DFT results

Formula & Symmetry & Functional & Result \\
\hline
rhombohedral Zn2Mg15La2 & No. 166 & r2SCAN meta-GGA & absorptive part of the interband relative permittivity at 0.5 eV 110; absorptive part of the interband relative permittivity at 0.75 eV 66; absorptive part of the interband relative permittivity at 1 eV 55; absorptive part of the interband relative permittivity at 1.25 eV 49; absorptive part of the interband relative permittivity at 1.5 eV 47; absorptive part of the interband relative permittivity at 2 eV 20 \\
orthorhombic InBaGe2 & No. 62 & r2SCAN meta-GGA & absorptive part of the interband relative permittivity at 0.5 eV 43; absorptive part of the interband relative permittivity at 0.75 eV 27; absorptive part of the interband relative permittivity at 1 eV 22; absorptive part of the interband relative permittivity at 1.25 eV 21; absorptive part of the interband relative permittivity at 1.5 eV 19; absorptive part of the interband relative permittivity at 2 eV 24 \\
tetragonal PdRh3Mg4 & No. 139 & r2SCAN meta-GGA & absorptive part of the interband relative permittivity at 3 eV 8.8; absorptive part of the interband relative permittivity at 5 eV 5.3 \\
tetragonal CuAgCs2Br4Cl2 & No. 139 & r²SCAN+U+rVV10 & absorptive part of the interband relative permittivity at 0.5 eV 20; absorptive part of the interband relative permittivity at 0.75 eV 27; absorptive part of the interband relative permittivity at 1 eV 8.9; absorptive part of the interband relative permittivity at 1.25 eV 3.3; absorptive part of the interband relative permittivity at 1.5 eV 2.7; absorptive part of the interband relative permittivity at 2 eV 2.7 \\
orthorhombic YSi & No. 63 & r2SCAN meta-GGA & absorptive part of the interband relative permittivity at 0.5 eV 49; absorptive part of the interband relative permittivity at 0.75 eV 28; absorptive part of the interband relative permittivity at 1 eV 15; absorptive part of the interband relative permittivity at 1.25 eV 15; absorptive part of the interband relative permittivity at 1.5 eV 15; absorptive part of the interband relative permittivity at 2 eV 13 \\
tetragonal ZnCa2Sr2 & No. 139 & r2SCAN meta-GGA & absorptive part of the interband relative permittivity at 3 eV 3.6; absorptive part of the interband relative permittivity at 5 eV 2.9 \\
hexagonal Ag2Mg3Y & No. 191 & r2SCAN meta-GGA & absorptive part of the interband relative permittivity at 0.5 eV 142; absorptive part of the interband relative permittivity at 0.75 eV 48; absorptive part of the interband relative permittivity at 1 eV 29; absorptive part of the interband relative permittivity at 1.25 eV 18; absorptive part of the interband relative permittivity at 1.5 eV 14; absorptive part of the interband relative permittivity at 2 eV 13 \\
Sr2Cu4GaSn3 & P-4m2 & r2SCAN meta-GGA & absorptive part of the interband relative permittivity at 3 eV 8.5; absorptive part of the interband relative permittivity at 5 eV 5.9 \\